Task: estimate the AM05 result for BaIn2AgZn (I4mm) (on the lattice of BaMg2AgZn).
Answer: density of states within about 0.2 eV of the Fermi level 0.527 states/eV per atom

Q: What does DFT-HSE06 give for CdAu (P4/mmm) (remark: doubtful: it relaxed to a cell whose proportions differ from the given one's by over 8%)?
A: The density of states within about 0.2 eV of the Fermi level is 0.213 states/eV per atom and the mean Fermi velocity is 17.88 10⁵ m/s.

Task: estimate the DFT (LDA) result for Al$_{3}$Cu$_{2}$Rh (P4/mmm).
Answer: density of states within about 0.2 eV of the Fermi level 0.341 states/eV per atom

Task: estimate the DFT-r2SCAN result for PtTe (Cmcm).
Answer: density of states within about 0.2 eV of the Fermi level 0.386 states/eV per atom, mean Fermi velocity 8.549 10⁵ m/s, Drude plasma energy (mean over directions) 6.212 eV and resistivity times mean free path, ρλ (mean over directions) 12.52 10⁻¹⁶ Ω m²

Task: estimate the LAK result for Al$_{2}$Co$_{3}$Ge$_{2}$ (Immm) ((100)-plane biaxial strain: -0.5%).
Answer: density of states within about 0.2 eV of the Fermi level 0.400 states/eV per atom

Task: estimate the r2SCAN+rVV10 result for AgCoTi$_{4}$ (P4/mmm).
Answer: density of states within about 0.2 eV of the Fermi level 0.571 states/eV per atom, spin polarisation near the Fermi level 6.93 % and largest spin moment on one atom 1.159 μB

Q: What does DFT (LDA) give for TaMoC$_{2}$ (P6$_{3}$/mmc)?
A: The density of states within about 0.2 eV of the Fermi level is 0.448 states/eV per atom.

Task: estimate the HSEsol result for InTi$_{2}$N (R3m).
Answer: density of states within about 0.2 eV of the Fermi level 0.414 states/eV per atom and mean Fermi velocity 3.818 10⁵ m/s

Q: What does rev-vdW-DF2 give for Sc2TiPd3 (Cmmm)?
A: The density of states within about 0.2 eV of the Fermi level is 0.867 states/eV per atom.

Q: What does r2SCAN+SOC give for Rh$_{2}$Re (Cmcm)?
A: The density of states within about 0.2 eV of the Fermi level is 0.615 states/eV per atom.

Q: What does WC give for Ni$_{6}$SiAs (P4/mmm) (remark: doubtful: the average over energy may be far from the value at the Fermi level itself, and can even change the other way)?
A: The density of states within about 0.2 eV of the Fermi level is 0.608 states/eV per atom.

Task: estimate the AM05 result for Ni$_{4}$TiSc (F$\bar{4}$3m).
Answer: density of states within about 0.2 eV of the Fermi level 0.944 states/eV per atom

Q: What does AM05 give for Au$_{2}$YBa (P4/mmm) (remark: doubtful)?
A: The density of states within about 0.2 eV of the Fermi level is 0.765 states/eV per atom.

Task: estimate the DFT-HSE06 result for RuInAs (P$\bar{6}$2m).
Answer: density of states within about 0.2 eV of the Fermi level 0.432 states/eV per atom

Task: estimate the DFT-PBEsol result for LaZn5P (P4/mmm) (on the lattice of LaPd5P).
Answer: density of states within about 0.2 eV of the Fermi level 0.586 states/eV per atom

Task: estimate the LDA (VWN) result for Ag$_{5}$ZrO$_{3}$ (P31m).
Answer: density of states within about 0.2 eV of the Fermi level 0.155 states/eV per atom

Q: What does DFT (LDA) give for PdNiMg$_{2}$ (Fm$\bar{3}$m)?
A: The density of states within about 0.2 eV of the Fermi level is 0.503 states/eV per atom and the mean Fermi velocity is 5.919 10⁵ m/s.

Q: What does DFT (LDA) give for Ba2IrZnO6 (Fm-3m) (remark: not the ground state)?
A: The density of states within about 0.2 eV of the Fermi level is 0.670 states/eV per atom, the spin polarisation near the Fermi level is 17.26 % and the largest spin moment on one atom is 0.898 μB.

Q: What does DFT-r2SCAN give for PuCl3 (P63/m) (+1.5% biaxial strain in the (0001) plane) (remark: doubtful)?
A: The density of states within about 0.2 eV of the Fermi level is 1.241 states/eV per atom and the spin polarisation near the Fermi level is 100 %.

Q: What does optB88-vdW give for Rh$_{6}$MoW (P$\bar{6}$m2)?
A: The density of states within about 0.2 eV of the Fermi level is 0.820 states/eV per atom.

Task: estimate the DFT-PBEsol result for YNa$_{2}$Ba (P4/mmm).
Answer: density of states within about 0.2 eV of the Fermi level 1.479 states/eV per atom, elastic constant C11 22.79 GPa, elastic constant C12 1.70 GPa, elastic constant C13 11.79 GPa, elastic constant C33 18.75 GPa and elastic constant C44 7.43 GPa

Q: What does DFT (LDA) give for NiCaSiGe$_{2}$ (I4mm)?
A: The density of states within about 0.2 eV of the Fermi level is 0.330 states/eV per atom.

Q: What does DFT-r2SCAN give for Ti$_{4}$N (Pm$\bar{3}$m) (using the Zr$_{4}$N cell parameters) (remark: doubtful: the cells may be in different spin or electronic states, so their differences needn't come from the stated change)?
A: The density of states within about 0.2 eV of the Fermi level is 1.005 states/eV per atom, the Drude plasma energy (mean over directions) is 2.684 eV and the resistivity times mean free path, ρλ (mean over directions) is 18.06 10⁻¹⁶ Ω m².

Q: What does DFT-HSE06 give for ZnBa$_{2}$ (Amm2)?
A: The density of states within about 0.2 eV of the Fermi level is 0.770 states/eV per atom and the mean Fermi velocity is 3.536 10⁵ m/s.